Computed values

Calculations on cubic CrFe₃ intermetallic (space group Fm-3m, No. 225) with DFT-PBE (remark: doubtful) yield a ρ of 8.050 g/cm3, a nearest-neighbor distance averaged over all atoms of 2.450 Å, a length of lattice vector a of 5.658 Å, an average distance from Cr to its 8 nearest neighbors of 2.450 Å and an average distance from Fe to its 8 nearest neighbors of 2.450 Å.
Calculations on a Baᵢ⁰ center in orthorhombic Li₂BaSi (lithium barium silicide) (space group Pmmn, No. 59) (32-atom host supercell) with DFT-PBE yield a mean density of states in a window of roughly ±0.4 eV centred on EF of 0.307 states/eV per atom.
With r²SCAN+rVV10, we obtain for a (10-10)-oriented surface of hcp Cd (slab thickness = 12.7 Å) (remark: doubtful: it includes the strain energy of another functional's geometry) a surface energy per unit area of 0.64 J m-2. When Cd (phase not stated) is measured, the mean surface energy is 0.67 J/m² (573 K).
With DFT (LDA), we obtain for a Hg(In) center in CuPt-type In₀.₅Al₀.₅P (1 in every 7 substituted) a substitution energy of 1.36 eV.
With RPBE, we obtain for a (100)-oriented surface of tetragonal YFeNiSi₂ (yttrium iron nickel silicide) (space group I-4m2, No. 119) (slab thickness = 3.8 Å) (remark: doubtful) a calculated bandgap of 0.00 eV.
Calculations on a La(Mg) center (site 2 of 2) in monoclinic ordered Mg₀.₂₅Zn₀.₇₅O (space group Cm, No. 8) (1 in every 4 substituted) with DFT-PBE yield a length of lattice vector a of 22.05 Å, a unit cell dimension b of 3.367 Å, a unit-cell parameter c of 5.764 Å, a ⟨dNN⟩ (dopant site, 4-fold coordination) of 2.258 Å and a relative change in volume per atom of 5.189 %.
With MEAM (force field), we obtain for monoclinic Fe₅CoNi₄ intermetallic (space group P2/m, No. 10) a softest optical mode frequency at q = 0 (negative if unstable) of -43.10 cm⁻¹.
Calculations on Ga5P4Sb (space group Imm2) with DFT-PBE yield an electron band mass of 0.07 mₑ.
With DFT-r2SCAN, we obtain for a (001)-oriented surface of tetragonal Li₄NH (space group I4₁/a, No. 88) (slab thickness = 12.3 Å) a VBM depth below vacuum of 2.43 eV.
With RPBE, we obtain for rhombohedral Mg₂SnSiO₆ (space group R3, No. 146) (remark: doubtful: it includes the strain energy of another functional's geometry) a mixing enthalpy with respect to R-3 MgSiO₃ and R-3 MgSnO₃ of 33.34 meV atom⁻¹.
With DFT-r2SCAN, we obtain for a Li(Ni) center in rhombohedral ZnNi₃O₄ (zinc nickel oxide) (space group R-3m, No. 166) (1 in every 12 substituted) a total magnetic moment per cell of 1.079 μ_B and a highest spin magnetic moment among all atomic sites of 1.597 μ_B.
With DFT-PBEsol, we obtain for CsCl-type LiAg (space group Pm-3m) a mean density of states in a window of roughly ±0.4 eV centred on EF of 0.288 states/eV per atom, a GH of 13.01 GPa, a modulus of elasticity (Hill average) of 35.92 GPa, a highest Gamma-point phonon wavenumber of the calculated cell of 391.8 cm⁻¹ and a Poisson's ratio (Hill) of 0.381.
With DFT-HSE06, we obtain for triclinic InAlPSb (space group P1, No. 1) a calculated max. energy gap near EF of 0.770 eV and a calculated HOMO-LUMO gap of 0.770 eV.
With PET-OMat-S (machine-learned potential), we obtain for a (110)-oriented surface of orthorhombic Fe₃NiB₂ (iron nickel boride) (space group Fmm2, No. 42) (slab thickness = 5.4 Å) a surface energy per unit area of 2.54 J m-2.
Calculations on trigonal Cd₂Zn₂S₃Se (space group P3m1, No. 156) with HSE06+D3(BJ) yield a calculated max. energy gap near EF of 1.910 eV and a calculated HOMO-LUMO gap of 1.910 eV.
Calculations on the (010) surface of FePdNi (space group Imm2) (8.8 Å film) with DFT-PBEsol yield a magnetic moment per atom of 1.31 μB/atom.
With PET-OMat-S+D3(BJ) (machine-learned potential), we obtain for an In(Ga)⁰ center in trigonal ordered In₀.₅Ga₀.₅As (space group P3m1, No. 156) (36-site supercell, all Δμ = 0 relative to the elemental phases) a defect formation energy of 0.14 eV.
With r²SCAN+SOC, we obtain for a (101)-oriented surface of tetragonal Th₂Al intermetallic (space group I4/mcm, No. 140) (slab thickness = 11.2 Å) a mean density of states in a window of roughly ±0.2 eV centred on EF of 1.183 states/eV per atom.
Calculations on trigonal ordered ZnS₀.₅Se₀.₅ (space group P3m1, No. 156) with HSE06@PBE yield a calculated bandgap of 2.65 eV.
With DFT-HSE06, we obtain for ScAgP2S6 (space group P-31c) a calculated direct gap Eg,dir of 3.003 eV.
Calculations on an ultrathin sheet of Sn₂GeS₂Se₃Te with DFT-PBE (remark: doubtful) yield a mean density of states in a window of roughly ±0.4 eV centred on EF of 0.184 states/eV per atom.
Calculations on monoclinic ordered Ta₀.₂Nb₀.₈Ru (space group C2/m, No. 12) with SevenNet-0 (machine-learned potential) yield an atomic volume of 16.2 Å³ per atom.
Calculations on alpha-spodumene (LiAlSi₂O₆) with DFT-PBE yield a formation enthalpy of -2.79 eV atom⁻¹. In the lab, it shows a formation enthalpy of -3053.5 kJ/mol (spodumene, 298.15 K).
Calculations on a (10-10)-oriented surface of cinnabar HgTe (slab thickness = 14.3 Å) with DFT-PBEsol yield a surface energy per unit area of 0.28 J m-2.